compound  symmetry  functional  mean atomic volume [A^3/atom]
monoclinic Sc8CoAg2  No. 8  r2SCAN meta-GGA  21.8